Computed values

Q: What does r2SCAN+rVV10 give for F<sub>48</sub>Se<sub>7</sub>W(11-23) surface in R-3, #148?
A: The surface energy is 0.1 J/m².

Q: What does r²SCAN give for the (111) surface of PtSi15B8P8 in C2 (remark: perhaps lowered by a distortion)?
A: The surface energy is 1.4 J/m².

Task: estimate the r²SCAN result for a (110) slab of Zr<sub>2</sub>N (zirconium nitride) in P4<sub>2</sub>/mnm, #136.
Answer: surface energy 2.2 J/m²

Task: estimate the r²SCAN result for a (110) slab of Mn<sub>2</sub>Ga<sub>3</sub> intermetallic in P4/m, #83.
Answer: surface energy 1.2 J/m²

Q: What does r²SCAN give for ordered MgGa<sub>2</sub>SiAs<sub>3.875</sub>P<sub>0.125</sub>(221) surface in Cm, #8?
A: The surface energy is 0.7 J/m².

Q: What does r²SCAN give for CoGa<sub>15</sub>O<sub>48</sub>Si<sub>16</sub>(0001) surface in P31m, #157?
A: The surface energy is 1.1 J/m².

Q: What does r²SCAN give for a (111) slab of CoPt<sub>3</sub> intermetallic in Pm-3m, #221?
A: The surface energy is 1.7 J/m².

Q: What does GGA-PBEsol give for the (210) surface of Nb5Te4 in I4/m (remark: perhaps lowered by a distortion)?
A: The surface energy is 0.6 J/m².

Q: What does r2SCAN+rVV10 give for Ag<sub>3</sub>Sb<sub>4</sub>Te<sub>8</sub>(11-1) surface in C2/m, #12?
A: The surface energy is 0.4 J/m².

Task: estimate the r²SCAN result for α-molybdenum disilicide(101) surface.
Answer: surface energy 2.3 J/m²

Q: What does r²SCAN give for a (11-22) slab of ThMn<sub>2</sub>Co<sub>3</sub> intermetallic in P6/mmm, #191?
A: The surface energy is 1.9 J/m².

Q: What does r²SCAN give for cubic pyrochlore scandium pyrogermanate(100) surface (remark: perhaps lowered by a distortion)?
A: The surface energy is 2.1 J/m².

Task: estimate the r²SCAN result for the (201) surface of Ba2Sn3S8 in C2/m.
Answer: surface energy 0.3 J/m²

Q: What does r²SCAN give for a (130) slab of LaSc<sub>2</sub>Se<sub>4</sub> (lanthanum scandium selenide) in Cmcm, #63?
A: The surface energy is 0.5 J/m².

Task: estimate the r²SCAN result for a (121) slab of CaHoGaO<sub>4</sub> (calcium holmium gallium oxide) in Pnma, #62 (remark: may be polar).
Answer: surface energy 1.5 J/m²

Task: estimate the r2SCAN+rVV10 result for NaCl-type gadolinium antimonide(100) surface.
Answer: surface energy 0.8 J/m²

Task: estimate the RPBE result for a (111) slab of Pd<sub>5</sub>B<sub>2</sub> (palladium boride) in C2/c, #15.
Answer: surface energy 1.3 J/m²

Task: estimate the r²SCAN result for a (105) slab of Ac<sub>2</sub>BiO<sub>2</sub> (actinium bismuth oxide) in I4/mmm, #139.
Answer: surface energy 0.8 J/m²

Task: estimate the r²SCAN result for a (015) slab of WMn<sub>2</sub>B<sub>4</sub> (tungsten manganese boride) in Immm, #71.
Answer: surface energy 2.1 J/m²

Task: estimate the r²SCAN result for the (111) surface of CoIr3 in I4/mmm.
Answer: surface energy 2.7 J/m²

Q: What does r²SCAN give for ordered Hf<sub>1.5</sub>Ti<sub>0.5</sub>N(102) surface in Amm2, #38?
A: The surface energy is 2.2 J/m².

Q: What does r2SCAN+rVV10 give for a (311) slab of Li<sub>2</sub>CdSb (lithium cadmium antimonide) in Fm-3m, #225?
A: The surface energy is 0.6 J/m².

Task: estimate the r²SCAN result for a (20-25) slab of DyGa<sub>3</sub> intermetallic in R-3m, #166.
Answer: surface energy 1.1 J/m²

Task: estimate the r²SCAN result for a (0001) slab of AuZn<sub>5</sub> intermetallic in P-62m, #189.
Answer: surface energy 0.7 J/m²